Computed values

As measured, CdS (P63mc) has a band gap of 2.53 eV (298 K). At the r²SCAN level, cadmium sulfide (CdS) (space group R3m) (initial space group R3m, form 2) shows a computed lowest direct band-gap energy E_dir of 1.504 eV.
According to PET-OMAD-S (machine-learned potential), ordered Si0.5Ge0.3Sn0.2 (space group R3m) has an enthalpy of formation of 0.10 eV atom⁻¹.
At the PET-OMat-S (machine-learned potential) level, ordered Si0.5Ge0.5 (space group P6_3/mmc) shows a shear modulus (VRH average) of 14.36 GPa, an aggregate Young's modulus Y (VRH) of 39.84 GPa, a relative energy vs. the P3m1 polymorph of 363.1 meV/atom, a Poisson's ratio (Hill) of 0.387, a speed of sound (longitudinal, polycrystalline) of 4.144 km s⁻¹ and a transverse wave speed cT in a polycrystalline solid of 1.778 km s⁻¹.
At the PBE level, ordered PbS0.8Se0.2 (space group I4/mmm) (pressurized to 1.5 GPa) shows a computed lowest direct band-gap energy E_dir of 0.356 eV.
At the PBEsol level, Au2In3Sb (gold indium antimonide) (space group R3m) shows an electronic DOS in a window of about ±0.2 eV centered on the Fermi energy of 0.373 states/eV per atom.
According to RPBE, a free-standing 2D crystal of ZrSnS4 (zirconium tin sulfide) (remark: doubtful: it includes the strain energy of another functional's geometry) has an enthalpy of formation of -0.85 eV atom⁻¹.
According to WC, TaSiC2 (space group P3m1) has an electronic DOS in a window of about ±0.4 eV centered on the Fermi energy of 0.284 states/eV per atom.
According to PBEsol, FeCoGeSi (space group P2_1) has a computed energy gap of 0.00 eV.
At the LDA level, Ge2V2Te5 (space group P-3m1) shows a V/N of 23.8 Å³ per atom.
At the PBE level, CsCl-type ruthenium monosilicide (space group Pm-3m) (+2% (001) biaxial strain) shows an E(ε) − E(0) of 16.16 meV/atom and a mean in-plane stress σ∥ (positive = tensile) of 10.04 GPa.
According to PBEsol, Ti2ZrSnO8 (titanium zirconium tin oxide) (space group I-4) (-2.4% strain applied along the [001] axis) (remark: doubtful) has a hole eff. mass (directional harmonic avg.) of 2.589 m_0.
According to SevenNet-0 (machine-learned potential), Co2FeCd (space group Fm-3m) has a lowest q = 0 optical phonon frequency ν_opt (minus sign if imaginary) of 134.6 cm⁻¹.
At the WC level, MnSe (space group I-4m2) (-3.6% biaxial strain in the (110) plane, other dimensions held) shows a magnetic moment per atom of 0.00 μB per atom.
At the PBE level, a free-standing 2D crystal of thallium iodide (TlI) (biaxial strain ε∥ = +2%) shows an IP of 5.48 eV.
According to PBEsol, orthorhombic strontium zirconate (space group Pnma) (uniaxially strained by +1.5% along [010], zero transverse strain) has an average nearest-neighbor distance of 2.183 Å, a minimum first-shell distance around Zr of 2.094 Å and a maximum first-shell Zr–neighbour separation r_max of 2.116 Å.
According to PBE, Mo3B (space group Cmcm) has an electronic DOS in a window of about ±0.2 eV centered on the Fermi energy of 0.669 states/eV per atom.